Computed values

## copper aluminum telluride (space group I4̄2d, tetragonal), rhenium on the copper site (Re(Cu)), 1 in 10
r2SCAN meta-GGA results
cell spin magnetic moment: 2 Bohr magnetons
maximum local spin moment: 1.102 Bohr magnetons

## Ga1 In2 Sb3 (space group Cm, monoclinic), neutral gallium vacancy (V(Ga)), 30-atom cell
DFT (PBEsol) results
remark: doubtful
cell spin magnetic moment: 0.158 Bohr magnetons
maximum local spin moment: 0.018 Bohr magnetons

## Fe5 Ge3 (space group P6₃/mcm, hexagonal), cobalt on the iron site (Co(Fe)) (8-fold site), 1 in 20
r2SCAN+rVV10 results
remark: doubtful: the cells may differ in a second way, such as a distortion that only some of them made, so their differences needn't come from the stated change
cell spin magnetic moment: 44 Bohr magnetons

## ε-InSe (space group P-6m2), Ru substituting for Se (site 1 of 2), 1 in 16
TASK results
cell spin magnetic moment: 2 Bohr magnetons
maximum local spin moment: 1.890 Bohr magnetons

## beta-bismuth niobate, zinc on the bismuth site (Zn(Bi)) (6-fold site), 1 in 4
DFT (PBEsol) results
remark: doubtful: the moment doesn't fit the electron count, so bands are partly filled on this k-mesh
cell spin magnetic moment: 0.847 Bohr magnetons
maximum local spin moment: 0.135 Bohr magnetons

## scheelite-type LuVO4 (space group I41/a), Ca substituting for Lu, 1 in 4
r2SCAN meta-GGA results
cell spin magnetic moment: 1 Bohr magnetons
maximum local spin moment: 0.114 Bohr magnetons

## Ag3 K1 Se4 Zr1 (space group P4̄3m, cubic), cadmium on the silver site (Cd(Ag)), 8.33% Cd
DFT (PBEsol) results
remark: doubtful: the moment doesn't fit the electron count, so bands are partly filled on this k-mesh
cell spin magnetic moment: 0.750 Bohr magnetons
maximum local spin moment: 0.103 Bohr magnetons

## Bi1 K3 O4 (space group P1̄, triclinic), neutral potassium vacancy (V(K)) (site 1 of 3), 32-atom cell
r2SCAN meta-GGA results
cell spin magnetic moment: 1 Bohr magnetons
maximum local spin moment: 0.574 Bohr magnetons